DFT results

Calculations on Ag3Cu3Sn2 (Pmm2) (biaxial ε∥ = -1.5%, (100) plane) with PBE yield a density of states within about 0.2 eV of the Fermi level of 0.265 states/eV per atom and a mean in-plane stress, positive in tension of -1.682 GPa. Calculations on molybdenum mononitride (P6_3/mmc) (biaxial ε∥ = +2%, (0001) plane) with r²SCAN yield a density of states within about 0.2 eV of the Fermi level of 0.386 states/eV per atom, an energy relative to the unstrained cell of 17.00 meV/atom and a mean in-plane stress, positive in tension of 13.07 GPa. Calculations on YAuAs2 (P4/nmm) with LDA yield a density of states within about 0.2 eV of the Fermi level of 0.328 states/eV per atom. With LAK, we obtain for AlCu (Pm-3m) a density of states within about 0.2 eV of the Fermi level of 0.309 states/eV per atom and a mean Fermi velocity of 8.567 10⁵ m/s. With r²SCAN, we obtain for LaZn2 (Imma) (at 2 GPa) a density of states within about 0.2 eV of the Fermi level of 0.718 states/eV per atom. Calculations on Ni6BSi2 (P-62m) (biaxial ε∥ = +1.6%, (10-10) plane) with r²SCAN yield a density of states within about 0.2 eV of the Fermi level of 0.411 states/eV per atom. Calculations on δ-Ni2Al3 with PBEsol yield a density of states within about 0.2 eV of the Fermi level of 0.267 states/eV per atom. Calculations on AgNi2Al (F-43m) (at 6 GPa) with PBE yield a density of states within about 0.2 eV of the Fermi level of 0.585 states/eV per atom and a mean Fermi velocity of 5.536 10⁵ m/s.